{"formula": "Sn3Si4C3", "sg": "R3m", "case": "(0001) biaxial strain, ε∥ = +3%, ε⊥ = 0", "xc": "AM05", "remark": "doubtful", "density of electronic states g(E) within roughly 0.2 eV on either side of the Fermi level [states/eV per atom]": 0.142}